Q: What does HSE06 on r2SCAN geometries give for a Zn atom (bonded to 4 O; 3.97 Å from the defect) at an O vacancy holding one H (charge +1; as H on metal; the missing O was bonded to 1 Ga and 2 Zn; nearest metals Ga at 1.7 Å, Zn at 1.9 Å, Zn at 2.9 Å, Ga at 3.4 Å and Zn at 3.4 Å) in amorphous In-Ga-Zn-O (In:Ga:Zn = 1:1:4) (remark: such values missed their lab check; a learned potential made the glass)?
A: The ⁶⁷Zn C_Q is 13.1 MHz.

Task: estimate the B2GP-PLYP-D3(BJ)//ωB97X-D3(BJ) result for the gas-phase dissociative electron attachment e⁻ + TaCpCl4 → TaCpCl3⁻ + Cl (remark: not checked against measurements; a ground state's spin is unsure).
Answer: thermodynamic threshold energy at 0 K 2.11 eV

Task: estimate the RPBE result for germanium (No. 227) (under uniaxial compression along [110], all other stress components relaxed).
Answer: true compressive stress at 12% compression 15.5 GPa, true compressive stress at 13% compression 16.4 GPa, true compressive stress at 14% compression 16.7 GPa, true compressive stress at 15% compression 16.4 GPa and true compressive stress at 16% compression 15.1 GPa

Q: What does a collision-limit estimate on r2SCAN-D4//PBE0-D3(BJ) give for the gas-phase reaction TiCl3(NSi2H6) → TiCl3 + NSi2H6 (NSi2H6: disilylamido) (remark: not checked against measurements)?
A: The log10 k_∞ (s⁻¹), upper bound, 200 °C is -21.0, the log10 k_∞ (s⁻¹), upper bound, 300 °C is -14.0 and the log10 k_∞ (s⁻¹), upper bound, 400 °C is -9.0.

Q: What does optB88-vdW//rev-vdW-DF2 give for the reaction 17/2 CoSi2(s) + Co(CH2CHCH2)(CO)3(g) → 19/2 CoSi(s) + 3/2 SiO2(s) + 6 SiC(s) + 5/2 H2(g) (remark: this method missed its lab check, putting depositions too far uphill)?
A: The ZPE-uncorrected reaction energy (electronic energies only) is -12.02 eV, the reaction Gibbs energy at 200 °C with all gaseous species at partial pressures of 1 bar is -12.09 eV, the reaction Gibbs energy at 300 °C with all gaseous species at partial pressures of 1 bar is -12.01 eV and the reaction Gibbs energy at 400 °C with all gaseous species at partial pressures of 1 bar is -11.93 eV.

Task: estimate the LAK on r2SCAN geometries result for a Ga atom (bonded to 4 O; 3.88 Å from the defect) at interstitial H (charge -1; as a hydroxyl; nearest metals In at 2.5 Å, In at 2.5 Å, In at 2.6 Å, Zn at 2.9 Å and Ga at 3.1 Å) in amorphous InGaZnO4 (remark: such values missed their lab check; a learned potential made the glass; metals trap two of the electrons, and in HSE06 such forms are almost never as stable as charge +1; includes a lasting rearrangement of the glass).
Answer: C_Q(⁷¹Ga) 12.0 MHz

Task: estimate the HSE06 result for Rh on a lattice site in elemental silicon-I (charge 0, spin 1/2, about C3v symmetry, nucleus: Si with 4 Si at 2.35 to 2.36 Å, 7.79 Å from the atom with the most spin, mean of 3 alike) (remark: sensitive to the k-mesh; the isotropic part lacks core polarization).
Answer: isotropic hyperfine constant a(²⁹Si) -11.8 MHz and ²⁹Si anisotropic HFCC A_aniso (A∥ = A_iso + 2A_aniso) -1.83 MHz

Q: What does ωB97M-V//PBE0-D3(BJ) give for the gas-phase reaction AsF3 + H2O → AsF2(OH) + HF (remark: not checked against measurements)?
A: The 298 K reaction enthalpy is 18.0 kJ mol⁻¹, the ΔG_r at 298 K and 1 bar is 18 kJ mol⁻¹, the ΔG_r at 500 K and 1 bar is 17 kJ mol⁻¹ and the ΔG_r at 700 K and 1 bar is 16 kJ mol⁻¹.

Q: What does optB86b-vdW give for an antiparallel bilayer of Bi2Se3 on InSe in AbbA BaCbA stacking (sites lettered from the bottom, anions in capitals, strained to a common lattice) (remark: not checked against measurements; sensitive to the choice of valence shells)?
A: The vdW gap d_vdW (atomic plane to atomic plane) is 2.980 angstrom.

Task: estimate the r2SCAN-D4//ωB97X-D3(BJ) result for gas-phase negative ion formation via e⁻ + SbO2Cl → SbO2 + Cl⁻ (remark: not checked against measurements).
Answer: thermodynamic threshold energy at 0 K -1.02 eV

Q: What does r²SCAN give for the Al_Mo-N_i pair in molybdenum (No. 229) (separated by 3.53 Å, 2 host atoms adjacent to both, 6 Mo around N, 108-site supercell)?
A: The excess relaxation volume of the pair over the two separated defects combined is -0.1 Å³, the max. displacement of a matrix atom is 0.37 angstrom, the partial charge on aluminum from Bader analysis is 1.05 e, the shortest Al-Mo interatomic distance is 2.74 angstrom, the offset Δr(Al) from the lattice site is 0.02 angstrom and the partial charge on nitrogen from Bader analysis is -1.51 e.

Task: estimate the r2SCAN+rVV10 result for ZrO2 (polar orthorhombic Pca2₁) doped with Zn on 3.12% of the cation sublattice and charge-balanced by vacancies on 1.56% of O sites (film orientation (111), -2% biaxial strain, Zr31ZnO63 simulation cell, one quasi-random structure) (remark: not checked against measurements).
Answer: cell length a 5.222 angstrom, b-axis lattice parameter 5.028 angstrom and lattice constant c 5.061 angstrom